Calculated properties

## indium gallium oxide (amorphous, 1 In per 2 Ga), O atom (bonded to 2 In and 1 Ga; 3.76 Å from the defect) (the higher in shift of 2 such) at interstitial H (charge +1; as a hydroxyl; nearest metals Ga at 2.2 Å, Ga at 2.4 Å, Ga at 2.5 Å, In at 2.9 Å and Ga at 3.3 Å)
r²SCAN results
remark: not checked against measurements; a learned potential made the glass; without the cell's charged background, about 0.2 eV higher per unit of positive charge; with the core hole its sign may differ
O 1s binding energy shift in the initial-state approximation, relative to the O mean in the pristine film: -0.08 eV
O 1s BE shift (initial state only, same atom, defective minus pristine): 0.25 eV

## amorphous In-Ga-Zn oxide (In:Ga:Zn = 1:3:6), H atom (neighbours Zn at 1.64 Å (which has 3 O), Zn at 1.69 Å (3 O); nearest O at 2.87 and 2.89 Å) at an O vacancy holding one H (charge +1; as H on metal; the missing O was bonded to 4 Zn; nearest metals Zn at 1.8 Å, Zn at 2.1 Å, Zn at 2.7 Å, Zn at 2.8 Å and Ga at 3.5 Å)
LAK on r²SCAN geometries results
remark: such values missed their lab check, which had only other elements; a learned potential made the glass
²H quadrupole coupling constant C_Q: 0.067 MHz
η_Q: 0.42

## amorphous HfO2 with 6.7 OH per nm², then with OH replaced by Cl at 3.3 per nm², recoil ejection of Hf from the surface, kick along the outward normal to the Hf atom, which has 5 Hf-O and 2 Hf-Cl bonds to the surface and lies 3.39 Å below the highest atom, 1.19 nm² cell at 0 K, one trajectory after a recoil of 15.57 eV, the departing fragment being the kicked atoms with any ligands that hung on them, less any that have broken away
r²SCAN molecular dynamics results
remark: may be off, as the trajectory didn't conserve energy well; a learned potential made the glass
maximum restoring force on the departing fragment: 8.42 eV/Å
rise of the departing fragment at the greatest force: 0.80 Å

## cluster of 2 Nb atoms on Al(111), lowest-energy structure lying parallel to the surface
r²SCAN+rVV10 results
smallest Nb-Nb separation within the cluster: 2.30 Å
shortest adsorbate–Al(surface) distance: 2.58 Å
total Hirshfeld spin moment of the cluster: 0.0 Bohr magnetons
energy to detach the cluster from the support with its shape held frozen (positive if bound): 6.26 eV

## a-In–Ga–Zn–O with cation ratio In:Ga:Zn = 2:3:1, In atom (bonded to 6 O; 3.31 Å from the defect) at interstitial H (charge -1; as H on metal; nearest metals In at 2.0 Å, In at 2.0 Å, Ga at 2.6 Å, Zn at 3.2 Å and In at 3.3 Å)
HSE06 on r²SCAN geometries results
remark: such values missed their lab check, which had only other elements; a learned potential made the glass; usually not the lowest form at this charge
¹¹⁵In C_Q: -116 MHz

## transition state on the gas-phase abstraction pathway from Nb(CH3)3Cl2 + H to Nb(CH2)(CH3)2Cl2 + H2, on the doublet potential energy surface
ωB97X-D3(BJ) results
length of the breaking C–H bond: 1.30 Å
breaking-bond C-H MBO: 0.50
H–H bond-forming distance: 0.96 Å
Mayer bond order of the forming H-H bond: 0.46

## ordered In0.25Al0.75As (space group No. 215), indium-site cobalt, chemically ordered alloy, growth conditions giving the lowest formation energy, Δμ(Co) = -0.17 eV, Δμ(In) = -0.44 eV with respect to elemental Co and In
r²SCAN with HSE06 band edges results
remark: not checked against measurements
formation energy in the +1 charge state with the Fermi level at the valence band maximum: 1.72 eV
formation energy in the -1 charge state with the Fermi level at the valence band maximum: 2.15 eV
formation energy in the -2 charge state with the Fermi level at the valence band maximum: 4.35 eV
formation energy with the Fermi level at midgap: 1.07 eV

## diamond (C), magnesium substitutional neighboring an oxygen substitutional, charge 0, spin 1, about Cs symmetry, nucleus: C with 4 C at 1.53 to 1.55 Å, 6.61 Å from the atom with the most spin
HSE06 results
remark: the ground state is unsure
isotropic ¹³C hyperfine coupling constant: 12.1 MHz
dipolar part of the ¹³C hyperfine interaction, (A∥ − A_iso)/2: 2.20 MHz
atomic spin population (Voronoi partitioning): 0.033 electrons
s-projected spin magnetization within the atom's PAW sphere: 0.004 electrons
p-orbital spin population in the atom's PAW sphere: 0.022 electrons

## gaseous MnCp(C2H4)(CO)2, name: dicarbonyl(cyclopentadienyl)(ethylene)manganese
G0W0@ωB97X-D3(BJ)//ωB97X-D3(BJ) results
remark: not checked against measurements
electron binding energy of occupied level 1, numbered downward from the highest with degenerate levels taken together: 7.6 eV
electron binding energy of occupied level 2, numbered downward from the highest with degenerate levels taken together: 7.7 eV
electron binding energy of occupied level 3, numbered downward from the highest with degenerate levels taken together: 9.5 eV
electron binding energy of occupied level 4, numbered downward from the highest with degenerate levels taken together: 10.3 eV
electron binding energy of occupied level 5, numbered downward from the highest with degenerate levels taken together: 12.6 eV
electron binding energy of occupied level 6, numbered downward from the highest with degenerate levels taken together: 12.9 eV

## the aqueous cleavage of the Si-O bond of SiF-O at a corner of the cube Si8O12, whose other corners bear H (a cluster model of SiO2) by water, 3 further explicit waters, in pure water, associative path
ωB97M-V/SMD//B3LYP-D4 results
remark: this method missed its lab check; the change with temperature is unreliable
ΔG‡(80 °C, largest rise from reactants or any earlier minimum): 73.5 kJ/mol
lg(k/s⁻¹) per bond from Eyring theory in pure H2O at 80 °C: 2.0
ΔG‡(160 °C, largest rise from reactants or any earlier minimum): 85.6 kJ/mol
lg(k/s⁻¹) per bond from Eyring theory in pure H2O at 160 °C: 2.6

## low-density a-InGaZnO4 model with ρ = 4.75 g·cm⁻³, In atom (neighbours O at 2.10, 2.11, 2.28, 2.29 and 2.32 Å; H at 1.90 Å; nearest metal In at 3.00 Å; 1.9 Å from the defect) at an O vacancy holding one H (charge 0; as H on metal; the missing O was bonded to 2 In and 1 Zn; nearest metals In at 1.6 Å, Zn at 2.4 Å, In at 2.4 Å, Ga at 3.0 Å and In at 3.7 Å)
r²SCAN results
remark: a learned potential made the glass; it may ionize in a larger cell; this form is never the stable one in HSE06
s-projected atomic spin population (PAW sphere): 0.024 electrons
p-orbital spin population in the atom's PAW sphere: 0.019 electrons
d-orbital spin population in the atom's PAW sphere: 0.008 electrons

## a Si dangling bond (backed by two O and one Si) with added OH near the interface of SiO2 on Si(001) (model 2), 0.9 Å into the amorphous SiO2 from interface 1
r²SCAN results
remark: one site in one model; a nearby site is lower; a lower state of another sort isn't counted; the site was built around H, so may be tight; a lower structure may be missing; not checked against measurements
E_bind (>0 = bound) relative to free OH•, charge 0 before and after: 5.48 eV

## rhombohedral YOF (space group R-3m), Se on O's site
HSE06 results
remark: a further charge may be stable
most positive stable charge: 6 e

## Ir1 Si1 (space group No. 62), iron diffusion via vacancies, Ir-substitutional, in a pair with V_Ir, axes chosen so that c > a > b
PBEsol on r²SCAN geometries results
remark: the same calculation in r2SCAN missed its lab check; an upper bound
diffusion activation energy at constant vacancy concentration: 2.85 eV

## Pt at the Σ5 (310)[001] symmetric tilt grain boundary in fcc Cu, substituting on the most compressed Cu site, one solute atom per 0.81 nm²
r²SCAN results
remark: this method missed its lab check
impurity segregation energy with respect to the substitutional position in bulk Cu (negative = attractive): 0.07 eV

## Ga/Y co-substituted wurtzite AlN with cation-site fractions of 8.33% Ga and 8.33% Y, σ = 0, Al40Ga4Y4N48 SQS (one configuration), homogeneous P reversal, wurtzite → h-BN-like → inverted wurtzite
r²SCAN results
½ΔP on switching, c-axis component: 128.0 μC/cm2

## the aqueous oxidation of the Ge-Si bond of Ge(SiH3)F2-SiH3 (a cluster model of SiGe) by HO2⁻, 3 further explicit waters, etchant at 1 mol/L, multistep oxidation
ωB97M-V/C-PCM//B3LYP-D4 results
remark: this method missed its lab check; rough, as its top isn't a saddle; ωB97M-V's barriers for Ge and SiGe are far above those from measured etch rates
Gibbs free energy of activation ΔG‡ at 25 °C for the greatest climb from the reactants or any previously reached minimum (whether or not on the path): 55.9 kJ/mol
log10 of the per-bond transition state theory rate in s⁻¹ at 25 °C in 1 M etchant: 3.0

## F-43m InP containing 6.1×10²⁰ cm⁻³ of Hf_In defects (3.12% of In sites), without spin-orbit coupling, r2SCAN+rVV10 cell size and shape kept as before doping, periodically spaced neutral dopants
TASK on r²SCAN geometries results
remark: not checked against measurements
first moment of the minority-spin Hf d-derived conduction-band level, measured from the VBM: 2.71 eV
minimum energy of the minority-spin Hf d band within the conduction band, measured from the valence-band edge: 2.62 eV
top of the minority-spin Hf d-derived conduction-band states, measured from the valence band maximum: 2.86 eV
electron occupancy of the spin-down (minority) Hf d level in the conduction band: 0.0 %
localisation on Hf of the minority-spin Hf d level resonant in the conduction band: 38 %

## amorphous In-Ga-Zn oxide (In:Ga:Zn = 5:1:3), O atom (neighbours Zn at 2.02 Å (which has 3 O), Zn at 2.04 Å (4 O), In at 2.12 Å (5 O), In at 2.18 Å (5 O); 2.82 Å from the defect) at an O vacancy holding one H (charge +1; as H on metal; the missing O was bonded to 2 In and 2 Zn; nearest metals In at 1.9 Å, Zn at 2.0 Å, Zn at 2.4 Å, In at 2.6 Å and Ga at 3.5 Å)
r²SCAN results
remark: not checked against measurements; a learned potential made the glass; without the cell's charged background, about 0.2 eV higher per unit of positive charge; with the core hole its sign may differ
O 1s binding energy shift in the initial-state approximation, relative to the O mean in the pristine film: 0.50 eV
O 1s BE shift (initial state only, same atom, defective minus pristine): 0.57 eV

## N1 Ta1 (space group No. 189), palladium diffusion via vacancies, on the Ta sublattice, in a pair with one Ta vacancy
r²SCAN results
Bader charge on Pd at the saddle point: -0.12 e
transition-state palladium magnetic moment: 0.01 Bohr magnetons
V_rel (saddle point): 6.9 Å3
closest Pd-N contact in the saddle-point configuration: 2.00 Å

## Ge(100)-(2×1):H with one H per dimer atom, etch step (*Ge)Ge(OH)3 + H2O(g) → *GeH + Ge(OH)4(g) (H2O breaking the last Ge-Ge back bond; once the site has reacted with 2 H2O), 1.28 nm² supercell
HSE06-D3(BJ)//r²SCAN+rVV10 results
remark: not checked against measurements
E_ads = E(surface + reactant) − E(surface) − E(reactant): -0.44 eV

## HI adsorbed on the MeCp-precovered Ru(0001) surface (1.9 MeCp/nm²), 1.59 nm² surface supercell
rev-vdW-DF2 results
shortest I–Ru bond length between adsorbate and surface: 2.71 Å
d_I–H of the adsorbed species: 1.79 Å

## a-In–Ga–Zn–O with cation ratio In:Ga:Zn = 4:2:3, In atom (bonded to 5 O; 2.60 Å from the defect) at an O vacancy holding two H (charge 0; as two H on metals; the missing O was bonded to 1 In, 1 Ga and 2 Zn; nearest metals Ga at 1.6 Å, Zn at 1.9 Å, In at 2.5 Å, Zn at 2.7 Å and Zn at 3.4 Å)
HSE06 on r²SCAN geometries results
remark: such values missed their lab check, which had only other elements; a learned potential made the glass
¹¹⁵In C_Q: 166 MHz

## C_O-H complex near the a-Al2O3/a-InGaZn4O7 interface, 0.3 Å into the a-Al2O3 from interface 1
r²SCAN results
remark: one site in one model; one charge is only metastable; the same calculation in HSE06 missed its lab check
defect level (+1/0) above E_V of a-InGaZn4O7: 1.87 eV
defect level (+1/-1) above E_V of a-InGaZn4O7: 1.45 eV

## gallium zinc oxide (amorphous, 1 Ga per 5 Zn), O atom (bonded to 1 Ga and 2 Zn; 3.78 Å from the defect) at an O vacancy with one H 2.5 Å away (charge -1; as H on metal; the missing O was bonded to 1 Ga and 3 Zn; the metals nearest to the vacant site are Ga at 1.6 Å, Zn at 1.6 Å, Zn at 1.7 Å, Zn at 2.5 Å and Ga at 3.2 Å)
r²SCAN results
remark: not checked against measurements; a learned potential made the glass; metals trap two of the electrons, and in HSE06 such forms are almost never as stable as charge +1; without the cell's charged background, about 0.2 eV higher per unit of positive charge; with the core hole its sign may differ
O 1s binding energy shift in the initial-state approximation, relative to the O mean in the pristine film: -0.22 eV
O 1s BE shift (initial state only, same atom, defective minus pristine): -0.04 eV

## TaB2 (space group P6/mmm), Y migration by the vacancy mechanism, on Ta's site, paired with a vacancy of Ta
r²SCAN results
remark: not checked against measurements; the ideal crystal is unstable in this method
solute–vacancy binding energy (positive = attractive): 0.01 eV

## dimerized Si(100) (2×1) fully covered by OH/H pairs, one per dimer, with the OH groups in line along one side of the row, I atom (bonded to Si of the surface; accepting an H bond from O) of reacted HI (split into I (on Si) and H (on Si)), adsorbate coverage of 0.85 per nm²
r²SCAN on r²SCAN+rVV10 geometries results
remark: the surface is metastable, as it has a lower form; other products may be lower
initial-state Bader charge of I (no core hole): -0.53 e
Bader charge of I with the core hole (hole charge included): 0.09 e
screening electrons gained by the adsorbate with the core hole (Bader count, which overstates charge transfer): 0.38

## oxygen-vacancy complex with 2 hydrogen atoms near the interface of Al2O3-capped 4H-SiC(0001), 0.8 Å into the a-Al2O3 from interface 1, (0001) Si face of 4H-SiC in contact with Al2O3
r²SCAN results
remark: one site in one model; includes a wider rearrangement of the stack; not checked against measurements
energy released on binding 2 free H atoms at constant charge 0: 4.61 eV
binding energy (positive if bound) relative to 2 free H atoms (Fermi level at mid-gap of 4H-SiC): 4.74 eV
binding energy (positive if bound) relative to 2 free H atoms (Fermi level at the CBM of 4H-SiC): 4.61 eV

## intermediate in aqueous H2O2 oxidation of the Ge-Si bond in the GeH2F-SiH3 SiGe cluster model, 3 further explicit waters, etchant at 1 mol/L, multistep oxidation; at this point: with the bond whole
ωB97M-V/SMD//B3LYP-D4 results
WBI of the Ge–Si bond to the leaving group: 0.64
intrinsic atomic orbital (IAO) charge on the Ge center: 0.45 e
IAO atomic charge on the departing Si atom: 0.73 e

## baddeleyite (ZrO2), zirconium-site niobium neighboring zirconium-site yttrium, charge -1, spin 1/2, about C1 symmetry, nucleus: Nb with 7 O at 2.01 to 2.28 Å, part of the defect and with the most spin
r²SCAN on HSE06 geometries results
remark: transition-metal guests' couplings missed their lab check; the orbital term is left out, and may be large; in a test radical the isotropic part was over 25% off the all-electron value
axial part (A∥ − A_iso)/2 of the niobium-93 hyperfine tensor: 80.0 MHz

## single Mo adatom on Ge-substituted Ta(110) (Ge in 1/4 of the top layer)
r²SCAN+rVV10 results
remark: the adatom is metastable, as it's lower once it enters or rearranges the surface; the clean slab's structure differs between functionals; the added element's arrangement is assumed
energy change for site exchange with a surface atom: -1.083 eV

## a-In–Ga–Zn–O with cation ratio In:Ga:Zn = 10:1:1, O atom (neighbours Ga at 1.89 Å (which has 4 O), In at 2.19 Å (5 O), In at 2.20 Å (5 O), In at 2.51 Å (6 O)), quenched structure 5, no defects
LAK ΔSCF on r²SCAN geometries results
remark: not checked against measurements; a learned potential made the glass
O 1s BE shift vs. mean O BE of the defect-free film: 0.30 eV